NiSn3P4 (space group I-42m), at 4 GPa by MACE-MPA-0 (machine-learned potential) => volume 21.9 Å³ per atom
Ga7AlP3As5 (space group Cm), biaxially strained by +0.8% in the (001) plane by PBEsol => longest distance from As to its first shell of neighbours 2.472 Å, strain normal to the (001) plane -0.595 %
InAl2N3 (space group P3m1) by PBEsol (remark: without LO-TO splitting) => top optical phonon 779 cm⁻¹
Ba2SrSn3O9 (space group P4/mmm) by PET-MAD-S 1.6+D3(BJ) (machine-learned potential) => volume 13.7 Å³ per atom
ordered SnSe1.25S0.75 (space group Cm), biaxially strained by +2% in the (010) plane by PBEsol (remark: doubtful) => hole mass (harmonic mean over directions) 0.691 m_e
Ga5InN6 (space group Cm) by PBEsol => volume 12.0 Å³ per atom
GaAlN2 (space group Pmn21), at 2 GPa by PBEsol => static permittivity 9.3
MnNiP (space group P-62m) by PBE => net moment 0.78 μB per atom
ordered PtGe0.25Si0.75 (space group Pm), biaxially strained by +1% in the (010) plane by PBE+rVV10L => density of states within about 0.2 eV of the Fermi level 0.239 states/eV per atom
alpha-Ga2O3, under +1.5% shear between [0001] and [1-100] by PET-MAD-S 1.6 (machine-learned potential) => energy relative to the unstrained cell 0.565 meV/atom, shear stress 1.239 GPa
PtCu3 (space group C2/m), biaxially strained by -2.25% in the (100) plane by r²SCAN => density of states within about 0.2 eV of the Fermi level 0.356 states/eV per atom, mean Fermi velocity 6.898 10⁵ m/s, energy relative to the unstrained cell 14.96 meV/atom, mean in-plane stress, positive in tension -8.610 GPa
AuInS2 (space group C2/m) by PBE => lattice constant a 6.898 Å, lattice constant b 3.783 Å, lattice constant c 7.300 Å, density 7.426 g/cm³, mean distance to the nearest neighbour 2.601 Å, β of the conventional cell 118.0 °